ordered Sn₀.₅Si₀.₅O₂ in Pmn2₁, (100) face, 8.9 Å film by PBE+D3(BJ) (remark: doubtful: it includes the strain energy of another functional's geometry) => E_surf 1.5 J m-2
CsVBr3 in P63/mmc by HSE (remark: not the ground state) => net spin moment 0.6 μB/atom